rhombohedral B6P [R-3m], (10-11) slab, 9.5 Å thick film by HSE06 => work function φ 6.01 eV
trigonal Ag2CuAl3 [P3m1], neutral Cu vacancy defect (Vac(Cu)), 24-atom supercell, referenced to the pure elements by GGA-PBE => E_form 0.83 eV
rhombohedral NiSnSb2 [R3m] by PET-OMat-S (machine-learned potential) => cell volume per atom 28.8 Å3/atom
Ni [Fm-3m], (111) surface, 4.1 Å film by r²SCAN => DOS within ~0.2 eV of EF 1.211 states/eV per atom, spin polarisation near the Fermi level -75.75 %, maximum site-projected spin moment 0.769 μB
tetragonal Ta2Si [I4/mcm], neutral H interstitial (H(i)), 24 atoms per supercell by GGA-PBE => DOS within ~0.4 eV of EF 0.551 states/eV per atom
orthorhombic Sn9Si7 [Cmm2], B at the Si position (B(Si)) (site 4 of 4), with 14.3% boron by GGA-PBEsol => DOS within ~0.4 eV of EF 0.155 states/eV per atom
NiAs-type BiNi [P63/mmc], (10-10) surface, 7.1 Å film by PW91 => work function φ 4.29 eV
cubic K2SiF6 [Fm-3m] by GGA-PBE => unit-cell parameter a 8.261 Å, mass per unit volume 2.595 g/cm³, nearest-neighbor distance averaged over all atoms 1.997 Å, shortest interatomic distance 1.727 Å; vs experimental value: a = 8.19 Å (J1_1 (K2PtCl6 type), diffraction), density 2.67 g/cm³ (hieratite, cubic, specific gravity of mineral)